Simulation summary

Compound	Symmetry	Case	Functional	Remark	Result
FeCo2Ge4	No. 12	-	MACE-MPA-0 (machine-learned potential)	without LO-TO splitting	top zone-centre optical mode 290 1/cm
Li2HgGeS2Se2	No. 42	-	HSE06	-	volume 22.9 Å^3/atom
LaIrH6	No. 166	-	PET-OMat-S (machine-learned potential)	-	volume 9.4 Å^3/atom
Rb2InBiCl6	No. 225	-	r2SCAN	-	E_f -1.54 eV/atom
Ni3Pb	No. 221	fixed Pd3Pb cell	HSE06	-	largest on-site spin moment 0.771 μB
CrAsS2	No. 12	-	HSE06	-	calculated band gap Eg 0.00 eV
WCo2	No. 12	-	PBEsol	-	volume 11.8 Å^3/atom
TaW6Co	P4/mmm	-	r2SCAN	-	E_f 0.10 eV/atom
In5NP2As2	No. 160	-	PET-OMAD-S (machine-learned potential)	-	elastic stiffness constant C44 24.04 GPa; Voigt-Reuss-Hill Poisson ratio ν_VRH 0.314; Vickers hardness HV from an empirical formula 4.163 GPa; isotropic aggregate VP 4.322 km/s; vt (polycrystal) 2.250 km/s; Debye temperature from elastic constants 258.5 K
Be2NiPdO6	No. 146	-	PBEsol	doubtful: it relaxed to a cell whose proportions differ from the given one's by over 8%	volume 8.6 Å^3/atom
KReBr6	No. 148	(0001) plane strained biaxially by -1%	r2SCAN	-	volume 33.0 Å^3/atom
MnCr3Te4	No. 111	-	PBEsol	-	volume 25.3 Å^3/atom